Computed values

formula  case  theory  remark  number of target bonds broken and not re-formed
Si(100)-(2×1):H with one H per dimer Si atom  one impact of a neutral 25 eV H atom, incident at 0° to the surface normal, trajectory 1.92 Å and 0.14 Å from two Si atoms at depths of 1.2 Å and 2.5 Å below the top respectively, 0 K slab  r2SCAN molecular dynamics  not checked against measurements; the pseudopotentials make the closest collision's repulsion too low; one trajectory, not a mean  0.00